DFT results

Crystal; Space group; Method; Inverse screening radius [Å⁻¹]
TeO3; Pnma; a fit to the RPA's screening (on r2SCAN's bands); 1.41